DFT results

Formula & Symmetry & Method & Theoretical density [g/cm3] & Decomposition energy ΔE$_{d}$ (compound minus competing phases) [meV atom⁻¹] & Energy of cohesion [eV atom⁻¹] & DOS(E$_{F}$) [per eV per atom] \\
\hline
ZrNbB$_{4}$ & P6/mmm & DFT (r2SCAN) & 6.47 & -3 & 7.04 & 0.23 \\